{"compound": "CdMgSeTe", "space_group": "Pmn21", "method": "r2SCAN meta-GGA", "bulk elastic modulus [GPa]": 44}
{"compound": "K4ThSe4", "space_group": "C2/m, monoclinic", "method": "SevenNet-l3i5+D3(BJ) (machine-learned potential)", "bulk elastic modulus [GPa]": 22}
{"compound": "RhPdIn2", "space_group": "P4/mmm", "system": "started as P4/mmm (form 1)", "method": "HSE06 hybrid DFT", "bulk elastic modulus [GPa]": 150}
{"compound": "MgCo2Sn", "space_group": "P4/mmm", "method": "DFT (PBEsol)", "bulk elastic modulus [GPa]": 144}
{"compound": "Ti3In2", "space_group": "R-3m, rhombohedral", "method": "PET-OMat-S (machine-learned potential)", "bulk elastic modulus [GPa]": 95}
{"compound": "NiCu4Ag2In2", "space_group": "C2/m", "method": "PET-OMat-S (machine-learned potential)", "bulk elastic modulus [GPa]": 106}
{"compound": "CoNi5Si3", "space_group": "I-4m2, tetragonal", "method": "DFT (PBEsol)", "bulk elastic modulus [GPa]": 191}
{"compound": "Sc5Ga3", "space_group": "P4/mmm, tetragonal", "method": "MACE-MPA-0 (machine-learned potential)", "remark": "doubtful: it relaxed to a cell whose proportions differ from the given one's by over 8%", "bulk elastic modulus [GPa]": 68}
{"compound": "BaSrCd2", "space_group": "R3m", "method": "DFT (PBEsol)", "bulk elastic modulus [GPa]": 15}
{"compound": "C6H9AlF3NO", "space_group": "P2_1/c, monoclinic", "method": "rVV10", "bulk elastic modulus [GPa]": 12}
{"compound": "Co2Ti3Ge4", "space_group": "C2/m, monoclinic", "method": "PET-OMat-S (machine-learned potential)", "bulk elastic modulus [GPa]": 136}
{"compound": "Ti2AlO", "space_group": "P6_3/mmc, hexagonal", "method": "HSE06 hybrid DFT", "bulk elastic modulus [GPa]": 174}
{"compound": "HgCd4Se5", "space_group": "I-4, tetragonal", "method": "DFT (PBEsol)", "bulk elastic modulus [GPa]": 52}
{"compound": "In4AuSb5", "space_group": "R-3m", "method": "PET-MAD-S 1.6 (machine-learned potential)", "bulk elastic modulus [GPa]": 49}
{"compound": "HfTi2Cu", "space_group": "P4/mmm, tetragonal", "method": "PET-OMat-S (machine-learned potential)", "bulk elastic modulus [GPa]": 111}
{"compound": "Hf2RuGe", "space_group": "P2_1/m, monoclinic", "method": "SevenNet-0 (machine-learned potential)", "bulk elastic modulus [GPa]": 123}
{"compound": "Hf3Ir5", "space_group": "Pbam", "method": "DFT (PBEsol)", "bulk elastic modulus [GPa]": 256}
{"compound": "CaHf2Pt3", "space_group": "P4/mmm", "method": "PET-OMat-S (machine-learned potential)", "bulk elastic modulus [GPa]": 119}
{"compound": "FeSiAl", "space_group": "I4mm", "method": "PET-OMat-S (machine-learned potential)", "bulk elastic modulus [GPa]": 135}
{"compound": "InAsO4", "space_group": "C222_1, orthorhombic", "method": "DFT (PBEsol)", "remark": "doubtful: it relaxed to a cell whose proportions differ from the given one's by over 8%", "bulk elastic modulus [GPa]": 18}
{"compound": "Co7Cu", "space_group": "Fm-3m, cubic", "method": "DFT (PBEsol)", "bulk elastic modulus [GPa]": 239}
{"compound": "PbGeBr4", "space_group": "C2/m, monoclinic", "method": "rVV10", "bulk elastic modulus [GPa]": 20}
{"compound": "BaAg2", "space_group": "Cmmm, orthorhombic", "method": "HSE06 hybrid DFT", "bulk elastic modulus [GPa]": 31}
{"compound": "Ba3GaAlSn2", "space_group": "Imm2, orthorhombic", "method": "DFT (PBEsol)", "bulk elastic modulus [GPa]": 34}
{"compound": "Ca3SeO6", "space_group": "R-3, rhombohedral", "method": "MACE-MPA-0 (machine-learned potential)", "bulk elastic modulus [GPa]": 114}
{"compound": "TiAl3-type Pd3In", "method": "r2SCAN meta-GGA", "bulk elastic modulus [GPa]": 161}
{"compound": "CaBr2", "space_group": "Pnma, orthorhombic", "method": "HSE06 hybrid DFT", "bulk elastic modulus [GPa]": 11}
{"compound": "CuBiO2", "space_group": "P63/mmc", "method": "DFT (PBEsol)", "bulk elastic modulus [GPa]": 107}
{"compound": "Pt2NiCu3", "space_group": "C2/m", "method": "DFT (PBEsol)", "bulk elastic modulus [GPa]": 220}
{"compound": "NaCoRhF6", "space_group": "P312, trigonal", "method": "PET-OMat-S (machine-learned potential)", "bulk elastic modulus [GPa]": 38}
{"compound": "RuCuCo2Al4", "space_group": "I4/mmm, tetragonal", "method": "r2SCAN meta-GGA", "bulk elastic modulus [GPa]": 187}
{"compound": "Cs3PbSb3", "space_group": "Cm, monoclinic", "method": "MACE-MPA-0 (machine-learned potential)", "bulk elastic modulus [GPa]": 15}